{"formula": "alpha-phase Al₂O₃ with a clean exposed (0001) plane", "case": "ordered monolayer of the phosphonic acid C12H11O3P (R-PO(OH)2 → RPO3H* + H*, R = biphenyl-4-yl, H* on a surface anion), Γ = 3.41 molecules nm⁻², 2/cell", "xc": "optB88-vdW on rev-vdW-DF2 geometries", "remark": "not checked against measurements; protons moved, so the layer isn't quite the equation's product; includes a rearrangement of the surface", "reaction energy per molecule (from the uncoated surface and the gas, negative if favourable) [eV]": -4.51}